1. hexagonal PtNi7 (space group P-6m2), +2.4% biaxial strain in the (0001) plane, other dimensions held: MEAM (force field) energy relative to the unstrained cell 18.05 meV/atom, mean in-plane stress, positive in tension 9.756 GPa
2. monoclinic Mg2Ir2Ga3 (space group C2/m), +1.2% biaxial strain in the (001) plane: DFT (PBEsol) (remark: doubtful) energy relative to the unstrained cell 1.859 meV/atom
3. rhombohedral Pb3SnMgTe5 (space group R3m), -3% uniaxial strain along [11-20], other dimensions held: PET-OMAD-S (machine-learned potential) energy relative to the unstrained cell 6.154 meV/atom, uniaxial stress, positive in tension -2.172 GPa
4. tetragonal Sn2TiO4 (space group P42/mbc), +1.5% uniaxial strain along [110]: PET-OMAD-S (machine-learned potential) energy relative to the unstrained cell 1.095 meV/atom, uniaxial stress, positive in tension 1.522 GPa
5. tetragonal PtS (space group P42/mmc), -1.5% biaxial strain in the (001) plane: GFN1-xTB (tight binding) (remark: doubtful: it relaxed to a cell whose proportions differ from the given one's by over 8%) energy relative to the unstrained cell 2.255 meV/atom, mean in-plane stress, positive in tension -1.216 GPa
6. orthorhombic CdF2 (space group Pnma), +2% biaxial strain in the (010) plane: SevenNet-l3i5+D3(BJ) (machine-learned potential) energy relative to the unstrained cell 3.859 meV/atom, mean in-plane stress, positive in tension 2.452 GPa
7. trigonal Mn6O (space group P-31m), -0.75% uniaxial strain along [11-20]: CHGNet 0.3.0 (machine-learned potential) (remark: doubtful: it relaxed to a cell whose proportions differ from the given one's by over 8%) energy relative to the unstrained cell 0.247 meV/atom, uniaxial stress, positive in tension -1.176 GPa
8. tetragonal Ti3Pt4Bi4 (space group I-42m), +2% biaxial strain in the (100) plane, other dimensions held: PET-OMAD-S (machine-learned potential) energy relative to the unstrained cell 12.66 meV/atom, mean in-plane stress, positive in tension 4.315 GPa